Simulation summary

| formula | case | method | remark | log10 of the desorption rate constant in s⁻¹ (200 °C) | log10 of the desorption rate constant in s⁻¹ (300 °C) | log10 of the desorption rate constant in s⁻¹ (400 °C) |
|---|---|---|---|---|---|---|
| BH2Br/Mo(110) adsorption system | - | detailed balance with unit sticking on r²SCAN+rVV10//rev-vdW-DF2 | the same calculation in rev-vdW-DF2 missed its lab check on binding energies; some starts fell apart, so it may be short-lived | -16.4 | -10.6 | -6.6 |
| Ru(acac)3* on the Ru(0001) surface | acac: acetylacetonate | detailed balance with unit sticking on r²SCAN+rVV10//rev-vdW-DF2 | the same calculation in rev-vdW-DF2 missed its lab check on binding energies; an adsorbed state has a lower form, perhaps behind a barrier | -18.1 | -10.9 | -5.9 |
| MoO2Br/t-MoSi2(112) (Si-terminated) | - | detailed balance with unit sticking on RPBE//rev-vdW-DF2 | the same calculation in rev-vdW-DF2 missed its lab check on binding energies; the surface itself rearranges | -18.6 | -12.1 | -7.6 |